Compound & Space group & Case & Method & Remark & Result \\
\hline
La2Zn4SnGe3 & P-4m2 & neutral B interstitial, 30-atom cell, from the pure elements & r2SCAN+D3(BJ)-ATM+SOC & doubtful: it includes the strain energy of another functional's geometry & formation energy 1.5 eV \\
CaCdFe2Ge4O12 & C2, no. 5 & - & r2SCAN & - & density 5.128 g/cm³; mean distance to the nearest neighbour 1.838 Å; lattice constant a 10.14 Å; lattice constant b 9.092 Å; lattice constant c 5.381 Å; β of the conventional cell 102.8 ° \\
BaPtIn2 & Cmcm & (001) surface, 12.0 Å film & r2SCAN & - & mean distance to the nearest neighbour 2.886 Å; distance between the film's outermost nuclei 10.96 Å; shortest distance between two atoms 2.731 Å \\
Ru5Ni2 & R-3m, no. 166 & (11-20)-oriented surface, 6.6 Å thick & r2SCAN & - & density of states within about 0.2 eV of the Fermi level 1.366 states/eV per atom \\
chalcopyrite ZnGeP2 & I-42d & Re substituting for Ge, 1 in 8 & r2SCAN+D3(BJ)-ATM & - & substitution energy 1.4 eV \\
Sr3Cu4As4 & P-3m1, no. 164 & neutral Sr vacancy (V_Sr) (site 2 of 2), 33 atoms/cell & HSE06 & - & density of states within about 0.4 eV of the Fermi level 0.334 states/eV per atom \\
In7AlAs8 & I-4m2, no. 119 & neutral In vacancy (V_In) (site 1 of 3), 32 atoms/cell & PBEsol & - & mean outward shift of the defect site's first shell of neighbours -0.285 Å; largest shift of a host atom 0.402 Å \\
Ca2Mg3Au2Ga & Cm, no. 8 & neutral Mg vacancy (V_Mg) (next to 3 Au, 5 Ca and 4 Mg), 48 atoms/cell & PBEsol & - & density of states within about 0.4 eV of the Fermi level 0.495 states/eV per atom \\